compound	system	functional	remark	result
Hf(NMe2)4 adsorbed on bare tetragonal SrTiO3(001), TiO2-ended	coverage 0.83 per nm², reacted: split into HfC6H18N3 (on O and Ti) and C2H6N (on Ti), 1 Hf-N bond opened	RPBE-D3//r2SCAN+rVV10	not checked against measurements; the real surface's reconstruction is left out; other products may be lower	adsorption energy of the reacted state relative to the gas-phase molecule (negative if exothermic) -4.74 eV
clean (110) surface of tungsten	B atom (in BCl2; bonded to 2 Cl, and to 3 W of the surface) of the adsorbed product of the step BCl3 → BCl2* + Cl*, adsorbed at a surface density of 0.88 × 10¹⁴ per cm²	RPBE ΔSCF on r2SCAN+rVV10 geometries	its lab check passed, but had no case like this; the product may have lower forms	B 1s binding energy (referenced to the Fermi level, calibrated to one measured line) 190.04 eV
free-standing (111) slab of polar orthorhombic (Pca21) Hf$_{0.5}$Zr$_{0.5}$O$_2$ with 10 cation layers	polar c axis, layer-by-layer Hf/Zr ordering, coverage of 4 H$_2$O on each face with 1 H⁺ relocated from the positive to the negative face, both per 45 Å²	r2SCAN+rVV10	not checked against measurements	effective CN in cation plane 7, counted from the surface toward which the polarization points 6.8; effective CN in cation plane 8, counted from the surface toward which the polarization points 6.8; effective CN in cation plane 9, counted from the surface toward which the polarization points 6.7; effective CN in cation plane 10, counted from the surface toward which the polarization points 6.7
Ru in place of one Al atom in the top plane of the Al/Ru-terminated RuAl(110) surface	-	rev-vdW-DF2	-	perpendicular height of ruthenium measured from the outermost atoms of the clean surface -0.02 Å; Ru off-centering distance 0.02 Å; distance from the Ru atom to its nearest Ru neighbor 2.55 Å; nearest Ru–Al separation 2.97 Å; Bader net atomic charge Q(Ru) -0.12 e; largest atomic displacement in the host lattice 0.10 Å